Computed values

Crystal, Space group, Case, measured, Functional, Remark, Result
NiCo3Te8, "P2/m, No. 10", -, -, r2SCAN meta-GGA, -, shear modulus 33 GPa; Young's modulus (Y) 86 GPa
PdBi(11-22) surface, "P63/mmc, No. 194", -, -, RPBE, -, adsorption energy of COOH calculated with the RPBE functional -0.10 eV; adsorption energy of HCOO calculated with the RPBE functional -0.30 eV; COOH adsorption energy minus HCOO adsorption energy using the RPBE functional 0.21 eV
Sr3As8Te3, "Pmn21, No. 31", -, -, HSE06 hybrid DFT, -, calculated minimum direct band gap 0.92 eV; calculated band gap with SOC 0.73 eV
Fe17V2O4(PO4)11, P1, -, -, r2SCAN+U, the magnetic order is undecided, energy change from FM to the most stable non-FM ordering -11.4 meV per magnetic atom
YMgAlGeO6, P21/c, -, -, r2SCAN meta-GGA, -, mass per unit volume 4.44 g/cc; decomposition energy (negative if stable) 39 meV atom⁻¹; cohesive energy 6.01 eV/atom
Cu2NiGe, "Pmmn, No. 59", -, -, DFT-LDA, -, total magnetic moment per atom 0.00 μB per atom
CaUO4, "R-3m, No. 166", -, "formation enthalpy = -2002.3 kJ/mol (298.15 K, solution calorimetry)", HSE06 hybrid DFT, -, E_form -3.38 eV/atom
Na2Th8(CN2)5N8, R-3m, -, -, r2SCAN meta-GGA, -, E_form -1.33 eV/atom
Ag2CdSiSe2S2(100) surface, "C2, No. 5", -, -, r2SCAN meta-GGA, -, E_vac − E_VBM 5.16 eV
Fe3CoB8(100) surface, "Pm, No. 6", -, -, r2SCAN meta-GGA, -, surface energy per unit area 2.21 J/m2
HfTa9O25, "P-1, No. 2", -, -, r2SCAN meta-GGA, the magnetic order is undecided, total magnetic moment per atom 0.03 μB per atom
Ir5Si3, "Pbam, No. 55", -, -, r2SCAN meta-GGA, -, E_form -0.53 eV/atom
Ni9Au2O13, "Cm, No. 8", -, -, r2SCAN meta-GGA, the magnetic order is undecided, total magnetic moment per atom 0.04 μB per atom
KIn(CO3)(OH)2, Cmcm, -, -, r2SCAN+rVV10, -, mass per unit volume 3.36 g/cc; cohesive energy 4.65 eV/atom
Sc5AsSe4, "Immm, No. 71", -, -, r2SCAN meta-GGA, -, bulk modulus B 88 GPa
Cu3Hg4Ga, "P4/mmm, No. 123", -, -, r2SCAN meta-GGA, -, mass per unit volume 12.59 g/cc; decomposition energy (negative if stable) 205 meV atom⁻¹; cohesive energy 1.89 eV/atom; DOS(EF) 0.29 per eV per atom
ThGeO, "I41/amd, No. 141", -, -, r2SCAN meta-GGA, -, atomic volume 18.5 Å3/atom
Ba2MgO2I2, I4/mmm, -, -, r2SCAN meta-GGA, -, total magnetic moment per atom 0.00 μB per atom
Mn3Ga2Al, "Cmmm, No. 65", -, -, r2SCAN meta-GGA, -, minimum swap energy ΔE_swap over pairs of unlike atoms 0.02 eV
Ge2TeSe, R3m, -, -, "the study of doping limits (r2SCAN+rVV10, against HSE06's band edges)", -, E_CBM − E_pin for n-type doping 0.25 eV; p-type pinning level E_pin − E_VBM -1.05 eV
In2Cr3O12, "R-3, No. 148", -, -, r2SCAN meta-GGA, -, total magnetic moment per atom 0.00 μB per atom
Pb4ScNb3O13, "R3m, No. 160", -, -, HSE06 hybrid DFT, -, calculated minimum direct band gap 3.22 eV
HfAl2Si(110) surface, "I4/mmm, No. 139", -, -, r2SCAN meta-GGA, -, work function 4.04 eV
Pt2GaSe6, C2/m, -, -, r2SCAN+D4, -, shear modulus 28 GPa; Young's modulus (Y) 71 GPa
Rb2Ba4Nb11O22, I4/mmm, -, -, r2SCAN meta-GGA, -, area-weighted mean surface energy from the Wulff construction 0.38 J/m2; proportion of the equilibrium particle surface occupied by the dominant facet type 78 %; flatness of the Wulff construction 7.29; elongation of the equilibrium crystal shape 1; Wulff crystal sphericity 0.51; ΔEf (5 nm particle) -2.700 eV/atom
Ni3Nb7O20, "P-1, No. 2", -, -, r2SCAN meta-GGA, -, bulk modulus B 181 GPa
SrRh2Bi2(103) surface, "P4/nmm, No. 129", -, -, r2SCAN+rVV10, -, work function 3.87 eV
Hf5Nb4C6, "C2/m, No. 12", -, -, r2SCAN meta-GGA, -, mass per unit volume 10.67 g/cc; decomposition energy (negative if stable) 33 meV atom⁻¹; cohesive energy 7.70 eV/atom; DOS(EF) 0.25 per eV per atom
FeGa, "P4/mmm, No. 123", -, -, OFR2, -, E_form -0.11 eV/atom
Mg3ZnSc8Se16, "P-4m2, No. 115", -, -, an optimally tuned hybrid with spin-orbit coupling, -, calculated E_gap 2.09 eV
ScNi2B2C, "I4/mmm, No. 139", face: (0 0 1), -, "r2SCAN, with faces that a learned potential relaxed and DFT didn't", -, "E_f (5 nm NP, from slabs relaxed by MLIP, not DFT) -0.360 eV/atom"
LaAl(BO3)2, "R-3, No. 148", -, -, r2SCAN meta-GGA, -, mass per unit volume 4.46 g/cc; decomposition energy (negative if stable) 10 meV atom⁻¹; cohesive energy 6.84 eV/atom